Relaxed structures from a DFT study of O on P's site at the coherent twin boundary on (111) in GaP (F-43m); a rotation twin

They can include metastable forms, forms that only their symmetry keeps from distorting, and reference structures, such as a clean host or a free molecule. Many lattices were held, and may come from another functional. Learned potentials proposed many of the starting structures, and made any amorphous part.

A periodic cell with the fault and a point defect at one site (144 Ga, 1 O and 143 P atoms, charge +1), relaxed in r2SCAN:
288
Lattice="11.5961 -6.695 0 0 13.3901 0 0 0 37.8991" pbc="T T T"
P 3.872 -0.001 2.345
P 1.934 3.354 2.345
P 11.593 6.694 2.345
P 5.804 -3.349 2.354
P 9.66 -3.343 2.355
P 7.737 -0.001 2.354
P 9.661 3.346 2.354
P 5.805 3.352 2.355
P 0.001 6.701 2.354
P 3.867 6.701 2.354
P 7.728 6.694 2.354
P 1.934 10.038 2.355
Ga 1.934 -1.115 3.103
Ga 5.806 -1.118 3.133
Ga 9.671 -1.112 3.146
Ga 0.001 2.233 3.103
Ga 3.868 2.234 3.103
Ga 7.732 2.227 3.146
Ga 11.592 2.237 3.146
Ga 1.934 5.588 3.133
Ga 5.794 5.583 3.146
Ga 9.659 5.577 3.133
Ga 3.872 8.932 3.146
Ga 7.733 8.922 3.146
P 11.568 -4.446 5.505
P 5.805 -1.118 5.503
P 9.669 -1.115 5.52
P 3.894 2.249 5.505
P 7.728 2.229 5.52
P 11.594 2.238 5.519
P 1.933 5.588 5.503
P 5.793 5.58 5.52
P 9.657 5.577 5.503
P 3.868 8.932 5.519
P 7.734 8.924 5.519
P 1.933 12.243 5.505
Ga 1.933 1.117 5.958
Ga 3.887 -2.23 6.311
Ga 7.735 -2.233 6.302
Ga 5.808 1.098 6.311
Ga 9.664 1.117 6.315
Ga 0.012 4.482 6.311
Ga 3.854 4.483 6.312
Ga 7.726 4.462 6.302
Ga 11.575 4.466 6.311
Ga 1.933 7.817 6.302
Ga 5.798 7.812 6.315
Ga 9.654 7.793 6.311
P 9.768 -5.569 8.669
P 7.713 -2.222 8.662
P 3.802 -2.145 8.669
P 5.691 1.127 8.669
P 9.662 1.117 8.678
P 0.042 4.367 8.669
P 3.819 4.367 8.67
P 7.745 4.473 8.662
P 1.931 7.793 8.662
P 5.797 7.811 8.678
P 0.061 11.247 8.67
O 1.933 1.116 9.017
Ga 5.76 -3.308 9.465
Ga 9.649 -3.34 9.457
Ga 7.677 0.013 9.465
Ga 0.214 0.125 9.474
Ga 3.651 0.124 9.474
Ga 1.93 3.099 9.473
Ga 5.809 3.355 9.457
Ga 9.699 3.389 9.465
Ga 0.014 6.644 9.465
Ga 3.848 6.644 9.465
Ga 7.782 6.708 9.465
Ga 1.931 10.028 9.457
P 5.785 -3.341 11.833
P 9.651 -3.342 11.829
P 0.033 0.02 11.837
P 3.828 0.02 11.838
P 7.717 0.006 11.833
P 11.594 -0.014 11.833
P 1.93 3.307 11.837
P 5.806 3.353 11.829
P 9.673 3.355 11.834
P 3.862 6.681 11.833
P 7.74 6.701 11.834
P 1.93 10.031 11.829
Ga 9.67 -5.571 12.622
Ga 7.719 -2.227 12.629
Ga 11.591 -2.245 12.622
Ga 5.787 1.124 12.622
Ga 9.661 1.115 12.62
Ga 3.866 4.45 12.622
Ga 7.737 4.468 12.629
Ga 1.93 7.8 12.629
Ga 5.795 7.81 12.62
Ga 0.01 11.162 12.623
Ga 3.851 11.162 12.622
Ga 1.93 1.115 12.709
P 9.667 -5.58 14.984
P 3.861 -2.228 14.984
P 7.727 -2.232 14.987
P 1.93 1.115 15.045
P 5.79 1.115 14.984
P 9.661 1.115 14.981
P 0.001 4.458 14.984
P 3.86 4.458 14.984
P 7.73 4.463 14.987
P 1.93 7.808 14.987
P 5.796 7.81 14.981
P 0.001 11.162 14.985
Ga 11.586 -4.46 15.799
Ga 5.794 -1.116 15.781
Ga 9.663 -1.117 15.775
Ga 3.871 2.235 15.799
Ga 7.727 2.229 15.775
Ga 11.593 2.232 15.775
Ga 1.93 5.576 15.781
Ga 5.794 5.578 15.775
Ga 9.663 5.579 15.781
Ga 3.864 8.927 15.775
Ga 7.729 8.924 15.775
Ga 1.93 12.264 15.799
P 5.796 -1.117 18.143
P 9.662 -1.117 18.139
P 7.729 2.23 18.139
P 11.594 2.231 18.139
P 1.931 5.577 18.143
P 5.796 5.578 18.139
P 9.662 5.578 18.143
P 3.864 8.926 18.139
P 7.729 8.925 18.139
P 11.591 -4.463 18.157
P 3.867 2.233 18.157
P 1.931 12.269 18.157
Ga 9.657 -3.346 18.939
Ga 3.865 -0.002 18.94
Ga 7.729 -0.001 18.932
Ga 11.594 -0.001 18.932
Ga 1.931 3.348 18.94
Ga 5.8 3.349 18.939
Ga 9.662 3.345 18.932
Ga 3.864 6.694 18.932
Ga 7.728 6.694 18.932
Ga 11.593 6.693 18.94
Ga 1.931 10.036 18.939
Ga 5.796 10.041 18.932
P 9.66 -3.348 21.302
P 3.865 -0.002 21.303
P 7.729 -0.001 21.297
P 11.594 -0.001 21.297
P 1.931 3.347 21.303
P 5.799 3.348 21.302
P 9.662 3.346 21.297
P 3.864 6.694 21.297
P 7.729 6.694 21.297
P 11.594 6.693 21.303
P 1.931 10.038 21.302
P 5.796 10.041 21.297
Ga 7.727 -2.232 22.09
Ga 11.593 -2.232 22.09
Ga 1.931 1.114 22.091
Ga 5.798 1.115 22.09
Ga 9.662 1.114 22.088
Ga 3.865 4.463 22.09
Ga 7.731 4.463 22.09
Ga 11.595 4.461 22.09
Ga 1.931 7.807 22.09
Ga 5.797 7.81 22.088
Ga 9.661 7.81 22.09
Ga 3.864 11.156 22.09
P 9.662 -5.58 24.456
P 7.729 -2.232 24.455
P 1.932 1.115 24.456
P 5.798 1.115 24.455
P 9.663 1.115 24.454
P -0.001 4.463 24.455
P 3.865 4.463 24.455
P 7.731 4.463 24.455
P 1.932 7.809 24.455
P 5.798 7.81 24.454
P 0 11.157 24.455
P 3.865 11.157 24.455
Ga 7.73 -4.464 25.243
Ga 5.797 -1.116 25.244
Ga 9.662 -1.116 25.243
Ga -0.001 2.231 25.243
Ga 3.865 2.231 25.243
Ga 7.731 2.231 25.243
Ga 1.932 5.578 25.244
Ga 5.798 5.579 25.243
Ga 9.664 5.579 25.244
Ga 0 8.925 25.243
Ga 3.865 8.925 25.243
Ga 1.932 12.273 25.243
P 7.731 -4.463 27.609
P 1.933 -1.116 27.61
P 5.799 -1.116 27.61
P 9.664 -1.116 27.609
P 0.001 2.232 27.61
P 3.866 2.232 27.61
P 7.732 2.232 27.609
P 1.934 5.579 27.61
P 5.799 5.579 27.609
P 9.665 5.579 27.61
P 0.001 8.926 27.609
P 3.866 8.926 27.609
Ga 5.799 -3.348 28.401
Ga 9.664 -3.348 28.401
Ga 0.001 0 28.402
Ga 3.866 0 28.402
Ga 7.731 0 28.401
Ga 1.934 3.347 28.402
Ga 5.799 3.348 28.401
Ga 9.665 3.347 28.401
Ga 0.001 6.695 28.401
Ga 3.866 6.695 28.401
Ga 7.732 6.695 28.401
Ga 1.934 10.042 28.401
P 5.8 -3.347 30.782
P 9.666 -3.347 30.782
P 0.002 0.001 30.783
P 3.867 0.001 30.783
P 7.733 0.001 30.782
P 1.935 3.348 30.783
P 5.8 3.348 30.782
P 9.666 3.348 30.782
P 0.002 6.696 30.782
P 3.868 6.696 30.782
P 7.733 6.696 30.782
P 1.935 10.043 30.782
Ga 7.733 -4.462 31.568
Ga 1.935 -1.115 31.569
Ga 5.801 -1.115 31.569
Ga 9.666 -1.115 31.568
Ga 0.002 2.233 31.569
Ga 3.868 2.233 31.569
Ga 7.733 2.233 31.568
Ga 1.935 5.58 31.569
Ga 5.801 5.58 31.568
Ga 9.666 5.58 31.57
Ga 0.003 8.927 31.568
Ga 3.868 8.928 31.568
P 7.733 -4.462 33.938
P 1.935 -1.116 33.939
P 5.801 -1.115 33.939
P 9.666 -1.115 33.938
P 0.002 2.233 33.939
P 3.868 2.233 33.939
P 7.733 2.233 33.938
P 1.935 5.581 33.939
P 5.8 5.58 33.938
P 9.665 5.58 33.94
P 0.002 8.927 33.938
P 3.868 8.927 33.938
Ga 9.665 -5.578 34.721
Ga 3.868 -2.232 34.721
Ga 7.734 -2.231 34.722
Ga 1.935 1.117 34.719
Ga 5.802 1.117 34.721
Ga 9.666 1.117 34.721
Ga 0.002 4.465 34.721
Ga 3.868 4.465 34.721
Ga 7.732 4.464 34.722
Ga 1.935 7.813 34.722
Ga 5.801 7.812 34.721
Ga 0.002 11.159 34.721
P 9.663 -5.578 37.095
P 3.869 -2.233 37.095
P 7.733 -2.231 37.096
P 1.935 1.117 37.092
P 5.803 1.117 37.095
P 9.666 1.117 37.094
P 0.001 4.467 37.095
P 3.868 4.467 37.095
P 7.732 4.464 37.096
P 1.935 7.813 37.096
P 5.8 7.812 37.094
P 0.001 11.158 37.095
Ga 5.802 -3.348 37.879
Ga 9.666 -3.347 37.876
Ga 0.001 0 37.868
Ga 3.869 0 37.868
Ga 7.736 0.001 37.879
Ga 5.8 3.348 37.876
Ga 9.664 3.347 37.879
Ga 1.935 3.35 37.868
Ga 0.002 6.699 37.879
Ga 3.868 6.699 37.879
Ga 7.73 6.696 37.879
Ga 1.935 10.045 37.876

A periodic cell with the fault and a point defect at one site (144 Ga, 1 O and 143 P atoms, charge +1), relaxed in r2SCAN:
288
Lattice="11.5961 -6.695 0 0 13.3901 0 0 0 37.8991" pbc="T T T"
Ga 9.687 -3.348 0.012
Ga 0.014 0.008 -0.003
Ga 5.803 3.351 -0.002
Ga 1.944 10.064 0.012
P 9.703 -3.353 2.396
P 5.816 -3.341 2.361
P 0.017 0.01 2.376
P 3.878 0.008 2.372
P 7.746 0.003 2.36
P 1.946 3.354 2.372
P 5.803 3.35 2.375
P 9.677 3.354 2.354
P 0.014 6.707 2.361
P 3.876 6.707 2.36
P 7.744 6.704 2.354
P 1.947 10.079 2.396
Ga 7.749 -4.457 3.144
Ga 5.814 -1.111 3.144
Ga 9.681 -1.109 3.144
Ga 7.747 2.237 3.136
Ga 1.945 5.591 3.144
Ga 5.811 5.59 3.136
Ga 9.674 5.585 3.132
Ga 0.014 8.94 3.144
Ga 3.88 8.939 3.144
Ga 1.947 -1.07 3.2
Ga 0.047 2.221 3.2
Ga 3.867 2.232 3.161
P 7.751 -4.455 5.516
P 5.808 -1.11 5.514
P 9.678 -1.108 5.514
P 3.887 2.244 5.549
P 7.758 2.24 5.506
P 1.943 5.584 5.514
P 5.819 5.598 5.506
P 9.671 5.583 5.504
P 0.017 8.94 5.516
P 3.88 8.935 5.514
P 1.951 -1.046 5.61
P 0.07 2.213 5.61
Ga 9.683 -5.581 6.277
Ga 3.874 -2.229 6.299
Ga 7.743 -2.222 6.291
Ga 5.832 1.128 6.283
Ga 9.682 1.122 6.3
Ga 0.007 4.469 6.299
Ga 3.893 4.486 6.283
Ga 7.74 4.468 6.29
Ga 1.948 7.816 6.291
Ga 5.813 7.824 6.3
Ga 0.008 11.176 6.277
Ga 2.024 1.168 6.534
O 2.247 1.297 8.549
P 5.781 1.136 8.642
P 3.875 4.438 8.642
P 9.631 -5.56 8.651
P 7.726 -2.236 8.658
P 3.809 -2.141 8.658
P 9.668 1.072 8.667
P 0.051 4.369 8.658
P 7.742 4.469 8.658
P 1.926 7.808 8.658
P 5.763 7.836 8.667
P 0.001 11.12 8.651
Ga 3.733 0.167 9.337
Ga 2.012 3.148 9.337
Ga 5.814 3.356 9.445
Ga 5.763 -3.296 9.464
Ga 9.662 -3.334 9.476
Ga 7.703 -0.014 9.463
Ga 9.641 3.305 9.473
Ga 0.027 6.638 9.464
Ga 3.84 6.677 9.463
Ga 7.683 6.696 9.473
Ga 1.944 10.034 9.476
Ga 11.28 6.512 9.593
P 3.806 0.025 11.74
P 1.926 3.283 11.74
P 9.642 -3.353 11.84
P 7.702 -0.01 11.832
P 11.584 -0.022 11.832
P 5.794 3.344 11.817
P 9.645 3.327 11.841
P 3.843 6.674 11.832
P 7.705 6.689 11.841
P 1.918 10.026 11.84
P 5.773 10.043 11.832
P 11.572 6.68 11.882
Ga 3.841 -2.213 12.594
Ga 7.705 -2.236 12.634
Ga 1.935 1.116 12.648
Ga 5.759 1.112 12.594
Ga 9.644 1.09 12.629
Ga 0.004 4.432 12.594
Ga 3.843 4.43 12.594
Ga 11.58 4.421 12.649
Ga 7.716 4.454 12.636
Ga 1.916 7.789 12.634
Ga 5.766 7.806 12.629
Ga 9.619 7.817 12.649
P 11.595 -2.25 14.962
P 7.714 -2.242 14.991
P 1.91 1.102 14.996
P 5.769 1.103 14.962
P 9.647 1.1 14.986
P 3.84 4.445 14.962
P 7.712 4.452 14.991
P 11.578 4.45 15.001
P 1.916 7.801 14.991
P 5.776 7.804 14.986
P 9.643 7.801 15.001
P 3.849 11.166 14.962
Ga 11.577 -4.468 15.785
Ga 5.78 -1.121 15.776
Ga 9.657 -1.134 15.77
Ga 3.85 2.222 15.778
Ga 7.707 2.215 15.769
Ga 11.577 2.214 15.787
Ga 1.92 5.566 15.776
Ga 5.771 5.566 15.769
Ga 9.642 5.566 15.789
Ga 3.847 8.93 15.77
Ga 7.707 8.919 15.787
Ga 1.919 12.26 15.785
P 11.582 -4.471 18.145
P 5.783 -1.122 18.139
P 9.655 -1.128 18.135
P 3.851 2.223 18.139
P 7.713 2.22 18.134
P 11.581 2.222 18.147
P 1.92 5.57 18.139
P 5.78 5.569 18.134
P 9.648 5.57 18.148
P 3.85 8.925 18.135
P 7.715 8.919 18.147
P 1.919 12.266 18.145
Ga 9.649 -3.356 18.938
Ga 3.853 -0.007 18.937
Ga 7.72 -0.01 18.929
Ga 11.584 -0.011 18.936
Ga 1.92 3.34 18.937
Ga 5.784 3.339 18.933
Ga 9.646 3.336 18.935
Ga 3.851 6.691 18.929
Ga 7.712 6.685 18.935
Ga 11.583 6.687 18.938
Ga 1.919 10.034 18.938
Ga 5.782 10.037 18.936
P 9.652 -3.354 21.301
P 3.855 -0.005 21.3
P 7.721 -0.007 21.295
P 11.586 -0.008 21.299
P 1.922 3.342 21.3
P 5.787 3.342 21.297
P 9.65 3.34 21.299
P 3.854 6.691 21.295
P 7.717 6.688 21.299
P 11.585 6.689 21.301
P 1.921 10.036 21.301
P 5.786 10.038 21.299
Ga 7.72 -2.237 22.092
Ga 11.586 -2.238 22.093
Ga 1.922 1.11 22.093
Ga 5.789 1.11 22.09
Ga 9.653 1.108 22.091
Ga 3.855 4.459 22.09
Ga 7.719 4.457 22.092
Ga 11.584 4.457 22.092
Ga 1.922 7.805 22.092
Ga 5.786 7.806 22.091
Ga 9.651 7.804 22.092
Ga 3.854 11.153 22.093
P 7.723 -2.235 24.458
P 11.589 -2.236 24.458
P 1.926 1.112 24.458
P 5.792 1.112 24.456
P 9.656 1.112 24.457
P 3.859 4.461 24.456
P 7.723 4.46 24.458
P 11.588 4.459 24.457
P 1.926 7.807 24.458
P 5.79 7.808 24.457
P 9.656 7.807 24.457
P 3.858 11.155 24.458
Ga 11.589 -4.467 25.249
Ga 5.791 -1.119 25.248
Ga 9.657 -1.119 25.249
Ga 3.859 2.229 25.247
Ga 7.724 2.228 25.248
Ga 11.589 2.228 25.248
Ga 1.926 5.576 25.248
Ga 5.791 5.576 25.248
Ga 9.656 5.576 25.248
Ga 3.859 8.923 25.249
Ga 7.723 8.924 25.248
Ga 1.925 12.271 25.249
P 11.593 -4.465 27.615
P 5.795 -1.117 27.615
P 9.66 -1.117 27.615
P 3.862 2.231 27.614
P 7.728 2.23 27.615
P 11.593 2.23 27.614
P 1.93 5.578 27.615
P 5.795 5.578 27.615
P 9.66 5.578 27.615
P 3.862 8.926 27.615
P 7.727 8.925 27.614
P 1.93 12.273 27.615
Ga 9.661 -3.349 28.408
Ga 3.863 -0.001 28.409
Ga 7.728 -0.001 28.409
Ga 11.594 -0.001 28.41
Ga 1.93 3.347 28.409
Ga 5.795 3.347 28.408
Ga 9.661 3.347 28.409
Ga 3.862 6.694 28.409
Ga 7.728 6.694 28.409
Ga 11.593 6.694 28.41
Ga 1.93 10.042 28.408
Ga 5.795 10.042 28.41
P 5.8 -3.346 30.791
P 9.665 -3.346 30.789
P 0.001 0.001 30.791
P 3.868 0.001 30.791
P 7.732 0.001 30.791
P 5.799 3.349 30.789
P 9.665 3.349 30.791
P 1.934 3.35 30.791
P 0.001 6.697 30.791
P 3.866 6.697 30.791
P 7.732 6.696 30.791
P 1.934 10.044 30.789
Ga 7.733 -4.462 31.58
Ga 1.935 -1.114 31.579
Ga 5.801 -1.115 31.583
Ga 9.666 -1.115 31.579
Ga 0.002 2.234 31.579
Ga 3.868 2.234 31.579
Ga 7.732 2.233 31.579
Ga 1.934 5.583 31.583
Ga 5.799 5.58 31.579
Ga 9.665 5.581 31.581
Ga 0.002 8.929 31.58
Ga 3.867 8.929 31.579
P 7.738 -4.461 33.95
P 1.939 -1.112 33.948
P 9.67 -1.113 33.949
P 0.006 2.236 33.948
P 3.871 2.235 33.949
P 7.735 2.234 33.948
P 5.802 5.582 33.948
P 0.005 8.932 33.95
P 3.87 8.932 33.949
P 5.806 -1.115 33.954
P 1.937 5.587 33.954
P 9.668 5.582 33.952
Ga 9.672 -5.575 34.736
Ga 3.871 -2.227 34.736
Ga 7.742 -2.231 34.74
Ga 1.939 1.12 34.733
Ga 5.803 1.119 34.736
Ga 9.669 1.12 34.731
Ga 0.006 4.467 34.736
Ga 3.87 4.467 34.736
Ga 7.734 4.466 34.734
Ga 1.938 7.821 34.741
Ga 5.804 7.815 34.731
Ga 0.008 11.164 34.736
P 9.677 -5.574 37.11
P 3.877 -2.225 37.11
P 7.751 -2.233 37.116
P 1.943 1.122 37.107
P 5.806 1.12 37.11
P 9.673 1.121 37.102
P 0.012 4.47 37.11
P 3.873 4.469 37.11
P 7.735 4.466 37.107
P 1.942 7.829 37.116
P 5.807 7.817 37.102
P 0.011 11.168 37.11
Ga 5.811 -3.342 37.888
Ga 3.873 0.006 37.894
Ga 7.742 0.003 37.887
Ga 1.942 3.351 37.894
Ga 9.673 3.354 37.882
Ga 0.011 6.705 37.888
Ga 3.874 6.704 37.887
Ga 7.741 6.701 37.882

A periodic cell with the fault and a point defect at one site (144 Ga, 1 O and 143 P atoms, charge +1), relaxed in r2SCAN:
288
Lattice="11.5961 -6.695 0 0 13.3901 0 0 0 37.8991" pbc="T T T"
Ga 9.675 -3.354 0.01
Ga 5.788 3.341 0.01
Ga 1.934 10.055 0.01
P 9.683 -3.359 2.394
P 5.802 -3.349 2.363
P 0 0 2.373
P 3.865 0 2.373
P 7.734 -0.003 2.363
P 1.933 3.347 2.373
P 5.779 3.336 2.395
P 9.659 3.346 2.362
P 0.001 6.699 2.363
P 3.865 6.699 2.363
P 7.728 6.692 2.363
P 1.932 10.065 2.394
Ga 5.802 -1.118 3.144
Ga 9.668 -1.116 3.148
Ga 7.728 2.228 3.148
Ga 11.594 2.236 3.148
Ga 1.933 5.584 3.144
Ga 5.793 5.579 3.148
Ga 9.659 5.577 3.144
Ga 3.868 8.931 3.148
Ga 7.733 8.923 3.148
Ga 1.933 -1.083 3.183
Ga 0.028 2.215 3.182
Ga 3.837 2.215 3.183
P 5.796 -1.115 5.514
P 9.662 -1.114 5.519
P 7.731 2.23 5.519
P 11.593 2.231 5.519
P 1.932 5.578 5.513
P 5.797 5.581 5.519
P 9.663 5.579 5.513
P 3.866 8.926 5.519
P 7.728 8.926 5.519
P 1.931 -1.083 5.59
P 0.028 2.215 5.59
P 3.835 2.215 5.591
Ga 7.728 -2.231 6.294
Ga 11.593 -2.226 6.297
Ga 5.802 1.115 6.298
Ga 9.662 1.116 6.31
Ga 3.866 4.469 6.298
Ga 7.731 4.464 6.294
Ga 11.591 4.459 6.297
Ga 1.932 7.809 6.294
Ga 5.797 7.811 6.31
Ga 9.657 7.809 6.297
Ga 3.868 11.154 6.299
Ga 1.931 1.116 6.494
P 9.734 -5.565 8.657
P 3.814 -2.174 8.658
P 7.716 -2.224 8.658
O 1.93 1.116 8.682
P 5.721 1.129 8.658
P 9.661 1.116 8.675
P 0.022 4.394 8.657
P 3.838 4.394 8.657
P 7.739 4.47 8.658
P 1.93 7.798 8.658
P 5.796 7.812 8.675
P 0.045 11.215 8.657
Ga 0.15 0.088 9.404
Ga 3.705 0.092 9.405
Ga 1.93 3.171 9.404
Ga 5.774 -3.315 9.467
Ga 9.648 -3.34 9.456
Ga 7.69 0.004 9.467
Ga 5.808 3.355 9.457
Ga 9.682 3.379 9.467
Ga 0.014 6.662 9.467
Ga 3.847 6.662 9.467
Ga 7.766 6.699 9.467
Ga 1.93 10.029 9.456
P 5.785 -3.339 11.834
P 9.648 -3.34 11.825
P 0.041 0.028 11.784
P 3.814 0.028 11.786
P 7.716 0.005 11.834
P 11.594 -0.01 11.833
P 1.928 3.295 11.785
P 5.805 3.355 11.825
P 9.669 3.356 11.834
P 3.86 6.684 11.833
P 7.737 6.7 11.833
P 1.929 10.031 11.825
Ga 9.674 -5.571 12.602
Ga 3.847 -2.221 12.603
Ga 7.717 -2.225 12.631
Ga 11.593 -2.247 12.602
Ga 5.778 1.124 12.603
Ga 9.659 1.117 12.622
Ga 3.859 4.447 12.603
Ga 7.735 4.469 12.63
Ga 1.929 7.802 12.63
Ga 5.794 7.812 12.622
Ga 0.01 11.17 12.602
Ga 1.928 1.117 12.683
P 9.669 -5.581 14.968
P 3.858 -2.219 14.969
P 7.727 -2.23 14.987
P 1.928 1.118 15.021
P 5.783 1.114 14.969
P 9.659 1.118 14.98
P 0.004 4.458 14.968
P 3.852 4.458 14.968
P 7.726 4.465 14.986
P 11.594 4.476 14.968
P 1.928 7.813 14.986
P 5.794 7.812 14.98
Ga 11.585 -4.458 15.787
Ga 5.792 -1.113 15.775
Ga 9.665 -1.116 15.769
Ga 3.866 2.237 15.788
Ga 7.721 2.229 15.768
Ga 11.591 2.24 15.768
Ga 1.928 5.579 15.775
Ga 5.787 5.578 15.769
Ga 9.66 5.582 15.775
Ga 3.862 8.935 15.768
Ga 7.732 8.924 15.768
Ga 1.928 12.27 15.788
P 7.73 -4.463 18.133
P 11.59 -4.46 18.146
P 5.794 -1.114 18.137
P 9.663 -1.115 18.133
P 3.863 2.235 18.147
P 7.724 2.232 18.133
P 11.592 2.237 18.133
P 1.929 5.581 18.137
P 5.791 5.579 18.133
P 9.66 5.582 18.137
P 3.862 8.932 18.133
P 1.929 12.274 18.147
Ga 5.796 -3.347 18.928
Ga 9.658 -3.344 18.935
Ga 3.863 0.001 18.936
Ga 7.729 0.001 18.928
Ga 11.593 0.004 18.928
Ga 9.658 3.349 18.928
Ga 1.929 3.351 18.936
Ga 5.796 3.35 18.935
Ga 3.861 6.699 18.928
Ga 7.725 6.696 18.928
Ga 11.591 6.696 18.936
Ga 1.929 10.042 18.935
P 11.593 -6.693 21.299
P 5.796 -3.346 21.294
P 9.659 -3.345 21.298
P 3.863 0.002 21.299
P 7.729 0.002 21.294
P 11.594 0.003 21.294
P 9.66 3.349 21.294
P 1.93 3.35 21.299
P 5.796 3.35 21.299
P 3.863 6.698 21.294
P 7.727 6.697 21.294
P 1.93 10.043 21.299
Ga 9.659 -5.577 22.089
Ga 3.864 -2.231 22.089
Ga 7.727 -2.229 22.09
Ga 11.593 -2.228 22.089
Ga 1.93 1.118 22.091
Ga 5.797 1.118 22.089
Ga 9.661 1.118 22.088
Ga 3.863 4.466 22.089
Ga 7.729 4.466 22.09
Ga 11.593 4.464 22.089
Ga 1.93 7.812 22.09
Ga 5.795 7.813 22.088
P 9.662 -5.577 24.456
P 3.864 -2.23 24.456
P 7.729 -2.23 24.456
P 11.595 -2.23 24.456
P 1.931 1.118 24.457
P 5.797 1.117 24.456
P 9.662 1.118 24.454
P 3.864 4.466 24.456
P 7.73 4.465 24.456
P 11.595 4.465 24.456
P 1.932 7.812 24.456
P 5.797 7.812 24.455
Ga 7.729 -4.462 25.246
Ga 11.595 -4.462 25.247
Ga 1.931 -1.115 25.246
Ga 5.797 -1.114 25.247
Ga 9.662 -1.114 25.246
Ga 3.865 2.233 25.247
Ga 7.73 2.233 25.246
Ga 11.595 2.233 25.247
Ga 1.931 5.581 25.247
Ga 5.797 5.581 25.247
Ga 9.663 5.581 25.247
Ga 3.865 8.928 25.247
P 7.731 -4.462 27.614
P 1.933 -1.115 27.614
P 5.798 -1.115 27.614
P 9.664 -1.115 27.614
P 0 2.233 27.614
P 3.865 2.233 27.614
P 7.731 2.233 27.614
P 1.933 5.58 27.614
P 5.798 5.581 27.614
P 9.664 5.58 27.614
P 0 8.927 27.614
P 3.866 8.928 27.614
Ga 5.798 -3.347 28.409
Ga 9.664 -3.347 28.407
Ga 0 0.001 28.409
Ga 3.866 0.001 28.409
Ga 7.731 0.001 28.409
Ga 1.933 3.349 28.409
Ga 5.798 3.348 28.408
Ga 9.664 3.348 28.409
Ga 0 6.696 28.409
Ga 3.865 6.696 28.409
Ga 7.731 6.696 28.409
Ga 1.933 10.043 28.408
P 5.8 -3.347 30.791
P 9.665 -3.347 30.789
P 0 0 30.792
P 3.868 0 30.792
P 7.732 0 30.791
P 1.934 3.349 30.792
P 5.799 3.348 30.789
P 9.665 3.348 30.791
P 0.002 6.696 30.791
P 3.867 6.696 30.791
P 7.732 6.695 30.791
P 1.934 10.043 30.789
Ga 7.733 -4.463 31.58
Ga 1.934 -1.115 31.579
Ga 5.801 -1.116 31.583
Ga 9.665 -1.116 31.58
Ga 0.001 2.232 31.579
Ga 3.867 2.232 31.579
Ga 7.731 2.232 31.58
Ga 1.934 5.581 31.583
Ga 5.799 5.579 31.58
Ga 9.664 5.579 31.583
Ga 0.002 8.928 31.58
Ga 3.867 8.928 31.58
P 1.934 -1.116 33.95
P 0.001 2.232 33.95
P 3.867 2.232 33.95
P 7.731 2.231 33.95
P 7.733 -4.464 33.95
P 5.802 -1.117 33.955
P 9.666 -1.117 33.95
P 1.934 5.582 33.955
P 5.798 5.578 33.95
P 9.663 5.578 33.955
P 0.002 8.928 33.95
P 3.867 8.928 33.95
Ga 9.666 -5.579 34.737
Ga 3.867 -2.231 34.737
Ga 7.737 -2.234 34.74
Ga 1.934 1.116 34.733
Ga 5.799 1.116 34.737
Ga 9.665 1.116 34.733
Ga 0.002 4.463 34.737
Ga 3.867 4.463 34.737
Ga 7.728 4.461 34.74
Ga 1.934 7.816 34.74
Ga 5.8 7.811 34.733
Ga 0.002 11.159 34.737
P 9.666 -5.581 37.112
P 3.867 -2.23 37.112
P 7.741 -2.237 37.116
P 1.934 1.116 37.107
P 5.798 1.115 37.112
P 9.664 1.116 37.105
P 0.003 4.463 37.112
P 3.865 4.463 37.112
P 7.723 4.458 37.116
P 1.934 7.821 37.116
P 5.799 7.811 37.105
P 0.001 11.16 37.112
Ga 5.802 -3.348 37.89
Ga 0.003 0.001 37.894
Ga 3.864 0.001 37.894
Ga 7.734 -0.002 37.89
Ga 1.934 3.345 37.893
Ga 9.662 3.347 37.889
Ga 0.002 6.698 37.89
Ga 3.866 6.698 37.89
Ga 7.73 6.693 37.89
